Simulation summary

Task: estimate the ωB97X-D3(BJ) result for the reactant complex of the gas-phase protolysis WHCp2F + HF → WCp2F2 + H2 (multiplicity = 1).
Answer: W-H internuclear distance for the bond broken in going from reactants to products 1.69 angstrom, Mayer bond order of the W–H bond broken in the reaction 0.88, H-F internuclear distance for the bond broken in going from reactants to products 0.97 angstrom, Mayer bond order of the H–F bond broken in the reaction 0.84, d(W–F) for the bond formed by the reaction 3.62 angstrom and W-F Mayer bond order (bond formed by the reaction) 0.08

Task: estimate the r2SCAN + T-matrix and Boltzmann transport result for Se-site F (F_{Se}) in zinc-blende ZnSe (RTA at 300 K, 1×10²⁰ cm⁻³ defects in the +1 charge state, F displaced from the lattice site on relaxation, without phonon–carrier scattering) (remark: this method missed its lab check on dopants that give free carriers; the defect's scattering is probably a little low; rough, as a distortion around the defect is nearly unstable).
Answer: phonon frequency at 50% thermal conductivity accumulation 1.3 THz and mean free path below which phonons carry 50% of the heat 45 nm

Q: What does HSEsol give for F on O's site next to Sr on La's site in rhombohedral LaAlO3 (R-3c) (in its lowest form at each charge) (remark: rough, as the host's stress is far from linear; depends on the cell's size; not checked against measurements)?
A: The minimum principal component of the elastic dipole tensor for q = 0 (positive = expansive) is -7.5 eV, the P_2 (q = 0), elastic dipole tensor eigenvalue with P_1 ≤ P_2 ≤ P_3 (positive for expansion) is -5.4 eV and the elastic dipole tensor, max. principal value (q = 0, > 0 for expansion) is 15.9 eV.

Task: estimate the LDA on PBEsol geometries result for tin atoms randomly occupying rhodium lattice sites in Rh (Fm3̄m, no. 225) (concentration of 12.0 per 100 host sites).
Answer: N(E_F) 1.2 states/(eV atom)

Q: What does harmonic transition-state theory on r2SCAN+rVV10//rev-vdW-DF2 give for SiH₄* dissociation to SiH₃* + H* on the (111) face of Si-terminated CoSi₂ carrying 3.4 acetylacetonate per nm² (1.49 nm² cell, acac: acetylacetonate) (remark: the same calculation in rev-vdW-DF2 missed its lab check on clean surfaces' barriers; the layer has a lower arrangement that the search missed; the surface itself rearranges; counts from the reactant's rearranged layer; the top may be too high, as its layer is in a higher form than the reactant's)?
A: The common logarithm of the reaction probability per surface collision from the gas phase at 300 °C, layer blocking not included is -20.8.

Task: estimate the DFT-PBEsol result for wurtzite AlN with Dy on 25% of the cation sites (stress-free, one quasi-random Al36Dy12N48 cell, lowest unconstrained path found for polarization reversal in 48 formula units) (remark: not checked against measurements).
Answer: barrier height for polarization switching 61.0 meV per formula unit

Q: What does r2SCAN+rVV10 give for the removal of one surface atom as H2O(g) on initially bare rutile SnO2(110), after adsorbing 9.3 H per nm² (1.29 nm² cell) (remark: not checked against measurements; a rebuilt layer, which a real surface needn't reach; an upper bound; sensitive to the slab's thickness)?
A: The E_removal (easiest site found, any ligands from the surface) is 0.74 eV.

Task: estimate the one-shot HSE06 on r2SCAN+rVV10 orbitals and geometries result for a free-standing TiO₂(100) thin film (rutile, P42/mnm, 6 cation layers) (2×2 slab, coverage of 5 HF per 54 Å² on each face) (remark: not checked against measurements; some molecules are loosely bound and turn easily; sensitive to the arrangement of H).
Answer: shift in bulk-based ionization potential from the bare-slab value (averaged over both surfaces) -0.52 eV

Q: What does LAK on r2SCAN geometries give for an O atom (bonded to 3 In and 1 Zn; 3.37 Å from the defect) at an O vacancy holding one H (charge +1; as H on metal; the missing O was bonded to 1 In, 1 Ga and 1 Zn; nearest metals Ga at 1.8 Å, Zn at 2.0 Å, In at 2.2 Å, In at 3.3 Å and In at 3.7 Å) in amorphous multicomponent oxide with In, Ga and Zn cations in a mole ratio of 10:1:1 (remark: such values missed their lab check; a learned potential made the glass; the structure isn't a minimum in HSE06)?
A: The C_Q (e²qQ/h) of ¹⁷O is 2.15 MHz.

Q: What does r2SCAN on HSE06 geometries give for the Y-Zr pair (Y_{La}–Zr_{La}) in hexagonal La₂O₃ (P3̄m1, no. 164) (charge 0, spin 1/2, about Cs symmetry, nucleus: Zr with 5 O at 2.06 to 2.13 Å, part of the defect and with the most spin) (remark: this charge is never the stable one; the sign means little, as η is near 1)?
A: The quadrupole interaction constant eQV_zz/h for zirconium-91 is -49.4 MHz.

Q: What does DFT-r2SCAN give for interstitial Ga in amorphous La₂Si₂O₇ (E_F halfway between the valence and conduction band edges) (remark: not checked against measurements; a learned potential made the glass)?
A: The energetically favoured charge state is 3 e.

Q: What does DFT-HSE06 give for nitrogen substituting for oxygen in amorphous gallium zinc oxide with Ga:Zn = 1:5 (on the site of a host O formerly bound to Zn (1.93 Å), Zn (1.95 Å), Zn (1.95 Å) and Zn (2.02 Å)) (remark: a learned potential made the glass; not checked against measurements, and a related check on crystals missed; one site in one model)?
A: The V_O filling energy per ½N₂ (charge +2 vacant, -1 occupied, ε_F at the CBM, negative if energy is released) is -1.95 eV.

Task: estimate the DFT-r2SCAN result for the B-O pair (B_{N}–O_{N}) in hexagonal BN (at the measured lattice, charge +1, atom: B with 3 B at 1.59 to 1.61 Å, part of the defect).
Answer: net Bader charge on B in the ground state 0.69 e

Task: estimate the DFT-HSE06 result for the Li-Be pair (Li_{Ga}–Beᵢ) in alpha-GaN (charge +1, spin 1/2, about Cs symmetry, nucleus: Ga with 4 N at 1.93 to 1.95 Å, 1.95 Å from the atom with the most spin, mean of 2 alike) (remark: the isotropic part lacks core polarization).
Answer: ⁶⁹Ga principal hyperfine coupling constant (smallest in magnitude) -99.4 MHz, intermediate-magnitude principal value of the ⁶⁹Ga hyperfine tensor -102 MHz and principal value of A(⁶⁹Ga) with the greatest magnitude -104 MHz

Q: What does DFT-HSE06 give for the Hf-vacancy pair (Hf_{Si}–V_{N}) in β-Si₃N₄ (N site, CN = 3 (Si), d_avg = 1.73 Å, M = 0 μB (q = +3), 1 μB (q = +2), metastable at q = +2) (remark: one charge is never the lowest (negative U); such energies were too low in their lab check)?
A: The vertical emission energy for radiative capture of an electron by the defect in charge state +3 is 3.34 eV and the vertical optical ionization energy, hole to the valence band, initial charge state +3 is 2.42 eV.

Q: What does r2SCAN on HSE06 geometries give for a Na substitutional (Na_{C}) in C (Fd3̄m, no. 227) (charge state 0, total spin 3/2, approximate point group Td (-43m)) (remark: such values missed their lab check; not corrected for spin contamination; values under 150 MHz may be the supercell's)?
A: The spin-spin dipolar zero-field splitting parameter D is 0.00 MHz and the absolute value of the rhombic ZFS parameter E (spin-spin part) is 0.00 MHz.

Task: estimate the LAK ΔSCF on r2SCAN geometries result for an O atom (neighbours Ga at 1.89 Å (which has 4 O), Ga at 1.94 Å (5 O), Ga at 1.95 Å (4 O); 3.29 Å from the defect) at an O vacancy (charge +2; the missing O was bonded to 1 In and 2 Ga; nearest metals Ga at 2.1 Å, Ga at 2.3 Å, In at 3.2 Å, In at 3.4 Å and Ga at 3.5 Å) in amorphous In-Ga-Zn oxide (In:Ga:Zn = 1:2:1) (remark: not checked against measurements; a learned potential made the glass; the structure isn't a minimum in HSE06; includes a lasting rearrangement of the glass; without the cell's charged background, about 0.2 eV higher per unit of positive charge).
Answer: XPS chemical shift ΔE_b of the O 1s level relative to its mean in the defect-free film 0.89 eV

Task: estimate the DFT-HSE06 result for Al-site Be (Be_{Al}) in alpha-Al₂O₃ (R3̄c, no. 167) (charge +2, spin 3/2, about C3 symmetry, nucleus: Al with 6 O at 1.85 to 1.97 Å, 3.41 Å from the atom with the most spin, mean of 3 alike) (remark: the isotropic part lacks core polarization).
Answer: ²⁷Al principal hyperfine constant A_ii (smallest in magnitude) -1.22 MHz, intermediate-magnitude principal component of A(²⁷Al) -1.77 MHz and aluminum-27 A-tensor principal value with the largest magnitude -1.91 MHz

Q: What does DFT-r2SCAN give for an O vacancy with added N near the interface of amorphous La2O3 on amorphous SiO2 (1.8 Å into the amorphous La2O3 from interface 1) (remark: one site in one model; the passivant doesn't stay bonded at the defect; the defect moves or rebonds away from this site; includes a wider rearrangement of the stack; an unsure charge correction; its depth differs with its charge; the same calculation in HSE06 missed its lab check)?
A: The E_t − E_v (+5/+4), a-La₂O₃ is 0.94 eV.

Task: estimate the r2SCAN with a full core hole result for the mean spectrum of 56 random O atoms in amorphous InZnO_x (In/Zn = 1/1) (pristine, broadened by 1 eV, energies aligned to the experimental peak of ZnO) (remark: such values missed their lab check; a learned potential made the glass).
Answer: O K-edge absorption onset at a cross section of 0.25 Mb 531.57 eV, E_centroid (O K-edge XAS, 528–548 eV) 538.31 eV, O K-edge XAS peak position (1st of 2 peaks) 533.7 eV and photon energy of O K-edge absorption peak 2 of 2 537.4 eV

Q: What does HSE06 on r2SCAN geometries give for interstitial Ag in amorphous AlN (charge state +1, E_F at midgap, averaged over the lowest-energy site of each cell) (remark: not checked against measurements; a learned potential made the glass; the glass settled further in some cells)?
A: The insertion energy relative to an isolated Ag atom is -0.61 eV.

Task: estimate the DFT-r2SCAN result for a Zn atom (bonded to 3 O; to 4 O without the defect; 1.99 Å from the defect) at an O vacancy with one H 3.9 Å away (charge -1; as H on metal; the missing O was bonded to 2 In and 1 Zn; the metals nearest to the vacant site are Ga at 1.1 Å, Zn at 1.8 Å, Zn at 2.0 Å, In at 3.3 Å and Zn at 3.4 Å) in amorphous multicomponent oxide with In, Ga and Zn cations in a mole ratio of 3:1:1 (remark: not checked against measurements; a learned potential made the glass; it may ionize in a larger cell; metals trap two of the electrons, and in HSE06 such forms are almost never as stable as charge +1; without the cell's charged background, about 0.2 eV higher per unit of positive charge; with the core hole its sign may differ).
Answer: initial-state Zn 1s binding energy relative to the average for zinc in the defect-free film 0.73 eV and initial-state Zn 1s core-level shift (CLS) from the same atom's binding energy in the pristine structure 0.82 eV

Q: What does HSE06 on r2SCAN geometries give for an O atom (bonded to 2 In, 1 Ga and 1 Zn; 3.98 Å from the defect) at an O vacancy holding one H (charge -1; as H on metal; the missing O was bonded to 1 In, 1 Ga and 2 Zn; nearest metals Ga at 1.7 Å, Zn at 1.9 Å, In at 2.1 Å, Zn at 2.2 Å and Zn at 3.4 Å) in melt-quenched amorphous InGaZnO₄ (quench rate 270 K/ps) (remark: such values missed their lab check; a learned potential made the glass; metals trap two of the electrons, and in HSE06 such forms are almost never as stable as charge +1; the sign means little, as η is near 1)?
A: The C_Q (e²qQ/h) of ¹⁷O is 2.96 MHz.

Task: estimate the rev-vdW-DF2 on r2SCAN+rVV10 geometries result for one He atom in amorphous GeO2 (remark: not checked against measurements; a learned potential made the glass).
Answer: activation energy for permeation, from the gas phase to the top of the easiest path through the glass (median of 5 cells) 0.23 eV and median E_a for diffusion (highest transition state on the easiest route through the glass vs. the most stable site, n = 5 cells) 0.28 eV